compound & symmetry & system & functional & remark & result \\
\hline
Nb2RhSi2 & P4/mbm & - & WC & - & density of states within about 0.2 eV of the Fermi level 0.642 states/eV per atom \\
BaSrHfNbO6 & F-43m & - & OFR2 & - & density of states within about 0.2 eV of the Fermi level 0.229 states/eV per atom \\
Y2AlSi3 & Imm2 & - & PBEsol+SOC & - & density of states within about 0.2 eV of the Fermi level 0.412 states/eV per atom \\
Pt2Ge & P-62m & cell parameters taken from Ni2Ge & HSE06 & - & density of states within about 0.2 eV of the Fermi level 0.142 states/eV per atom \\
D022 trinickel aluminide & - & - & HSE06 & - & density of states within about 0.2 eV of the Fermi level 0.450 states/eV per atom; mean Fermi velocity 4.545 10⁵ m/s \\
TiNbRu2 & P4/mmm & - & HSE12 & - & density of states within about 0.2 eV of the Fermi level 0.388 states/eV per atom; mean Fermi velocity 6.079 10⁵ m/s; shear modulus (Hill average) 120.0 GPa; Young's modulus (Hill average) 312.1 GPa; elastic constant C11 412.4 GPa; elastic constant C12 196.4 GPa \\
HfZrZnIn & I4/mmm & at 10 GPa & PBEsol & - & density of states within about 0.2 eV of the Fermi level 0.743 states/eV per atom \\
CaScRh2 & P4/mmm & cell parameters taken from CaYRh2 & r²SCAN+SOC & doubtful & density of states within about 0.2 eV of the Fermi level 0.438 states/eV per atom; mean Fermi velocity 5.821 10⁵ m/s \\
Ga2Al2N3As & Cm & - & PBEsol & - & density of states within about 0.2 eV of the Fermi level 0.090 states/eV per atom \\
LaPt4Pd & F-43m & - & PBEsol & - & density of states within about 0.2 eV of the Fermi level 0.563 states/eV per atom; shear modulus (Hill average) 75.54 GPa; Young's modulus (Hill average) 200.1 GPa; elastic constant C11 273.3 GPa; elastic constant C12 148.5 GPa; elastic constant C44 85.80 GPa \\
BaMgCu2 & R3m & - & r²SCAN & - & density of states within about 0.2 eV of the Fermi level 0.535 states/eV per atom; mean Fermi velocity 4.898 10⁵ m/s; Drude plasma energy (mean over directions) 4.358 eV; Drude plasma energy (in the basal plane) 4.912 eV; Drude plasma energy (along c) 2.953 eV; resistivity times mean free path, ρλ (mean over directions) 16.53 10⁻¹⁶ Ω m² \\
WNbFe & Imma & - & r²SCAN & - & density of states within about 0.2 eV of the Fermi level 0.750 states/eV per atom; spin polarisation near the Fermi level -18.81 %; largest spin moment on one atom 1.962 μB \\
AlZrZn2 & P4/mmm & - & vdW-DF-cx & - & density of states within about 0.2 eV of the Fermi level 0.462 states/eV per atom; mean Fermi velocity 5.884 10⁵ m/s \\
CaAg5 & F-43m & - & PBEsol & - & density of states within about 0.2 eV of the Fermi level 0.443 states/eV per atom; shear modulus (Hill average) 24.90 GPa; Young's modulus (Hill average) 68.05 GPa; elastic constant C11 110.2 GPa; elastic constant C12 72.36 GPa; elastic constant C44 29.91 GPa \\
copper ditelluride (CuTe2) & Pnnm & - & WC & - & density of states within about 0.2 eV of the Fermi level 0.558 states/eV per atom \\
Ga2Se2Te & R-3m & +1% equibiaxial strain in (0001) & MGGAC & - & density of states within about 0.2 eV of the Fermi level 0.225 states/eV per atom \\